According to DFT-HSE06, Co on Li's site in ferroelectric LiTaO3 (space group R3c) (remark: a further charge may be stable; the carriers may be the host's own; a charge may not be stable; this method missed its lab check) has a highest stable charge state of 6 e.
At the r2SCAN with HSE06 band edges level, the Au interstitial (Au(i)) in YAG (Al5Y3O12) (remark: a lower state may be missing; a charge may not be stable; the carriers may be the host's own; a further charge may be stable) shows a highest stable charge state of 5 e.
At the DFT-HSE06 level, substitutional Co on the Hf site (Co(Hf)) in ordered Hf0.5Zr0.5O2 (space group P-1) (alloy with an ordered atomic arrangement) (remark: the carriers may be the host's own; a charge may not be stable; a further charge may be stable; this method missed its lab check) shows a highest stable charge state of 3 e.
At the DD-RSH-CAM level, the Au interstitial (Au(i)) in CdI2-type HfS2 (remark: a lower state may be missing; a further charge may be stable; this method missed its lab check) shows a highest stable charge state of 3 e and a minimum stable charge q_min of 0.00 e.
At the r2SCAN with HSE06 band edges level, Ce on Ge's site in diamond-cubic Ge (space group Fd-3m) (remark: a further charge may be stable; this method missed its lab check) shows a highest stable charge state of 1 e and a minimum stable charge q_min of -1 e.
According to DFT-HSE06, substitutional Mn on the Ba site (Mn(Ba)) in rhombohedral TiBaO3 (remark: this method missed its lab check) has a highest stable charge state of 5 e and a minimum stable charge q_min of -1 e.
At the DD-RSH-CAM level, the Fe interstitial (Fe(i)) in ceria (CeO2) (remark: a lower state may be missing; a further charge may be stable; this method missed its lab check) shows a highest stable charge state of 6 e and a minimum stable charge q_min of 0.00 e.
According to DFT-HSE06, substitutional Pd on the Ge site (Pd(Ge)) in cristobalite-like GeSe2 (space group I-42d) (remark: a charge may not be stable) has a highest stable charge state of 2 e and a minimum stable charge q_min of -3 e.
According to DFT-HSE06, the N interstitial (N(i)) in ordered In0.25Al0.75As (space group P-43m) (alloy with an ordered atomic arrangement) (remark: a lower state may be missing; this method missed its lab check) has a highest stable charge state of 1 e and a minimum stable charge q_min of -3 e.
According to DFT-HSE06, P on Mg's site in Mg3CdTe4 (space group P-43m) (an ordered alloy) has a highest stable charge state of 2 e.
At the DFT-HSE06 level, substitutional Pt on the Mg site (Pt(Mg)) in Al2MgO4 spinel shows a highest stable charge state of 3 e and a minimum stable charge q_min of -2 e.
According to DD-RSH-CAM, substitutional Pb on the In site (Pb(In)) in ordered In0.75Al0.25As (space group P-43m) (alloy with an ordered atomic arrangement) (remark: this method missed its lab check) has a highest stable charge state of 1 e and a minimum stable charge q_min of 0.00 e.
At the r2SCAN+rVV10 with HSE06 band edges level, substitutional Bi on the Mo site (Bi(Mo)) in 2H-MoSe2 (space group P63/mmc) (remark: a charge may not be stable; this method missed its lab check) shows a highest stable charge state of 1 e and a minimum stable charge q_min of -2 e.
At the DD-RSH-CAM level, substitutional Pd on the Al site (Pd(Al)) in zinc-blende AlSb shows a highest stable charge state of 1 e.
At the r2SCAN with HSE06 band edges level, substitutional Rh on the Mg site (Rh(Mg)) in rutile MgF2 (space group P42/mnm) (remark: a further charge may be stable; the carriers may be the host's own; a charge may not be stable) shows a highest stable charge state of 2 e.
At the DFT-HSE06 level, substitutional Co on the Al site (Co(Al)) in ordered Ga0.25Al0.75P (space group P-43m) (alloy with an ordered atomic arrangement) (remark: a charge may not be stable; this method missed its lab check) shows a highest stable charge state of 1 e.